Computed values

(101) face of α-cristobalite SiO$_{2}$ hydroxylated with 4.9 single Si–OH per square nanometre, one impact of a neutral 25 eV Ar atom, incident along the normal, on a line that passes 0.60 Å from H 0.1 Å above the top and 1.31 Å from O 0.3 Å below the top, slab at 0 K, depths below the host's highest atom, negative above it / r²SCAN molecular dynamics (remark: the total energy wasn't well conserved; one trajectory, not a mean) / gain in potential energy (at 33.9 fs) 4.57 eV / gain in potential energy (at 42.4 fs) 7.46 eV / gain in potential energy (at 63.4 fs) 12.69 eV / gain in potential energy (at 94.3 fs) 13.26 eV / gain in potential energy (at 137.4 fs) 12.88 eV / gain in potential energy (at 218 fs) 9.99 eV